Computed values

[r²SCAN] ZrPd2Ge in Cmcm, no. 63: CIELAB lightness L* = 78, redness (a*) = -3, b* = 4, CIELAB chroma C* = 5
[r²SCAN] SnGa4In3Ba2 in P-4m2, no. 115: CIELAB lightness L* = 82, redness (a*) = 0.00, b* = -3, CIELAB chroma C* = 3
[r2SCAN+rVV10] InTe2Se in P21/m, no. 11: CIELAB lightness L* = 85, redness (a*) = 2, b* = 9, CIELAB chroma C* = 9
[r²SCAN] GaSr in Pnma, no. 62: CIELAB lightness L* = 75, redness (a*) = -3, b* = 7, CIELAB chroma C* = 8
[r²SCAN] Cu4Mg3Sc in P4/mmm, no. 123: CIELAB lightness L* = 86, redness (a*) = 1, b* = 10, CIELAB chroma C* = 10
[r²SCAN] Ga3Pd5La2 in Ibam, no. 72: CIELAB lightness L* = 77, redness (a*) = 3, b* = 2, CIELAB chroma C* = 3
[r²SCAN] Ni2ScGe in Cmcm, no. 63: CIELAB lightness L* = 76, redness (a*) = 0.00, b* = -1, CIELAB chroma C* = 1
[r²SCAN] Zn2Ca2Ba in Cmmm, no. 65: CIELAB lightness L* = 83, redness (a*) = -3, b* = 7, CIELAB chroma C* = 7
[r²SCAN] ZnNi6V in P4/mmm, no. 123: CIELAB lightness L* = 88, redness (a*) = -1, b* = 2, CIELAB chroma C* = 3
[r²SCAN] BaIrCu2 in R3m: CIELAB lightness L* = 76, redness (a*) = -2, b* = -1, CIELAB chroma C* = 2
[r²SCAN] SnNi2Y2 in Immm, no. 71: CIELAB lightness L* = 78, redness (a*) = -2, b* = 6, CIELAB chroma C* = 6
[r²SCAN] Al4ZrLa in F-43m, no. 216: CIELAB lightness L* = 81, redness (a*) = 3, b* = -3, CIELAB chroma C* = 4
[r²SCAN] Mg2AuIn8 in P4/mmm: CIELAB lightness L* = 95, redness (a*) = 0.00, b* = 0.00, CIELAB chroma C* = 0.00
[r²SCAN] Ag2Mg5La in Immm, no. 71: CIELAB lightness L* = 86, redness (a*) = 4, b* = 8, CIELAB chroma C* = 9
[r²SCAN] Ni7Pd in P-6m2: CIELAB lightness L* = 87, redness (a*) = 0.00, b* = 3, CIELAB chroma C* = 3
[r²SCAN] Pd2BaSbP in I4/mmm, no. 139: CIELAB lightness L* = 69, redness (a*) = 3, b* = 4, CIELAB chroma C* = 5
[r²SCAN] gamma-Ni31Si12: CIELAB lightness L* = 79, redness (a*) = 0.00, b* = 8, CIELAB chroma C* = 8
[r²SCAN] Pd3MgCa2 in R-3m, no. 166: CIELAB lightness L* = 79, redness (a*) = 6, b* = 7, CIELAB chroma C* = 9
[r²SCAN] Ga5Ru6Nb in Cmmm, no. 65: CIELAB lightness L* = 73, redness (a*) = -3, b* = -5, CIELAB chroma C* = 6
[r²SCAN] Ga3Co in P42/mnm, no. 136: CIELAB lightness L* = 75, redness (a*) = 0.00, b* = -3, CIELAB chroma C* = 3
[r²SCAN] Sc4MgRu3 in P4/mmm: CIELAB lightness L* = 76, redness (a*) = 1, b* = 9, CIELAB chroma C* = 9
[r²SCAN] RuTm3 in Pnma, no. 62: CIELAB lightness L* = 77, redness (a*) = 0.00, b* = 0.00, CIELAB chroma C* = 0.00
[r²SCAN] In8AgPt6 in R-3, no. 148: CIELAB lightness L* = 80, redness (a*) = 1, b* = 4, CIELAB chroma C* = 4
[r²SCAN] RhCoMgSi in F-43m, no. 216: CIELAB lightness L* = 77, redness (a*) = -2, b* = 5, CIELAB chroma C* = 6